Calculated properties

r2SCAN+rVV10 gives pristine rutile GeO2(110) after adsorption of 8.4 HCl/nm² (lateral cell area of 1.07 nm²) (remark: from a provisional projection; sensitive to the slab's thickness) a mean Cl-Ge ICOHP for added chlorine bonded to 1 Ge of -5.81 eV and an avg. Cl-Ge bond order from ICOBI, added Cl on 1 Ge of 0.72.